PdGeTe<sub>3</sub> (#12)
functional: MVS
median energy of the optical transitions: 2.882 eV

PbZrS<sub>3</sub> (#221)
functional: DFT-PBEsol
median energy of the optical transitions: 2.515 eV
Poisson's ratio (Hill average): 0.339
longitudinal speed of sound in a polycrystal: 4.714 km/s
transverse speed of sound in a polycrystal: 2.327 km/s
elastic Debye temperature: 269.3 K

Ca<sub>3</sub>SnF<sub>2</sub> (#63), at 1 GPa
functional: DFT-PBEsol
median energy of the optical transitions: 2.163 eV

SeO<sub>2</sub> (#135), at 1.5 GPa
functional: r²SCAN+D3(BJ)
median energy of the optical transitions: 7.254 eV

α-Li<sub>3</sub>N
functional: DFT-PBEsol
median energy of the optical transitions: 3.493 eV
energy relative to the Pm-3m structure: -10.53 meV/atom

W<sub>2</sub>AlInO<sub>8</sub> (#8)
functional: DFT (r2SCAN)
median energy of the optical transitions: 5.764 eV

Ba2BiSbO6 (R-3), +1% biaxial strain in the (0001) plane
functional: DFT-PBEsol
median energy of the optical transitions: 6.553 eV
energy relative to the unstrained cell: 1.935 meV/atom
mean in-plane stress, positive in tension: 2.184 GPa

FeO<sub>4</sub> (#15), at 1.5 GPa
functional: HLE17
median energy of the optical transitions: 1.997 eV

WSI<sub>4</sub> (#2)
functional: r²SCAN+rVV10
median energy of the optical transitions: 2.177 eV

MgGaSiN<sub>3</sub> (#9)
functional: HSE06+BSE
median energy of the optical transitions: 8.215 eV

LuSeO3F (P-1)
functional: DFT-PBEsol
median energy of the optical transitions: 9.179 eV

Mg<sub>3</sub>SnSi<sub>2</sub>O<sub>8</sub> (#12)
functional: BEEF-vdW
median energy of the optical transitions: 8.430 eV

SbP<sub>3</sub> (#146)
functional: HSE06+BSE
median energy of the optical transitions: 2.776 eV

MgMoN2 (P63/mmc), +1.5% shear strain between [11-20] and [0001]
functional: mTASK
median energy of the optical transitions: 5.426 eV

HgInAsSe (#160)
functional: HLE16
remark: doubtful: so small a gap may close between the k-points
median energy of the optical transitions: 2.842 eV

Sb<sub>2</sub>STe<sub>2</sub> (#10), +2% uniaxial strain along [010], other dimensions held
functional: r²SCAN+rVV10
median energy of the optical transitions: 1.846 eV
energy relative to the unstrained cell: 2.838 meV/atom
uniaxial stress, positive in tension: 1.522 GPa

Al<sub>4</sub>TeSe<sub>5</sub> (#5)
functional: G0W0+BSE
median energy of the optical transitions: 5.145 eV

Li<sub>4</sub>SnSiS<sub>6</sub> (#1)
functional: DFT (r2SCAN)
median energy of the optical transitions: 7.066 eV

Mg<sub>2</sub>Hg<sub>3</sub>Se<sub>5</sub> (#119), on the lattice of Mg2Hg3S5
functional: DFT-PBEsol
median energy of the optical transitions: 4.541 eV

BaSc<sub>2</sub>Te<sub>4</sub>O<sub>12</sub> (#2), -1.2% uniaxial strain along [100]
functional: mBEEF
median energy of the optical transitions: 7.756 eV

LaAlSe2 (Cm), at 3 GPa
functional: GW (G0W0@r²SCAN)
median energy of the optical transitions: 4.766 eV

beta-SnS, -0.8% uniaxial strain along [010]
functional: TASK
median energy of the optical transitions: 3.682 eV

MgZnGa<sub>2</sub>Al<sub>2</sub>O<sub>8</sub> (#44), -0.5% biaxial strain in the (001) plane
functional: DFT (r2SCAN)
median energy of the optical transitions: 11.98 eV
energy relative to the unstrained cell: 0.442 meV/atom
mean in-plane stress, positive in tension: -1.309 GPa

BeCaO2 (I-42d), +1.5% biaxial strain in the (001) plane, other dimensions held
functional: revTPSS
median energy of the optical transitions: 9.076 eV
energy relative to the unstrained cell: 5.060 meV/atom
mean in-plane stress, positive in tension: 5.561 GPa